{"compound": "TiSn3O8", "space_group": "Cmmm", "method": "GGA-PBEsol", "static dielectric constant ε_0": 20.8}
{"compound": "ordered Ga₀.₅Al₀.₅P", "space_group": "No. 156", "method": "DFT-LDA", "static dielectric constant ε_0": 11.5}